crystal  symmetry  method  mean distance d$_{avg}$ of the 4 nearest atoms from the P site [Å]
InGa6P4Sb3  Cm  DFT-r2SCAN  2.430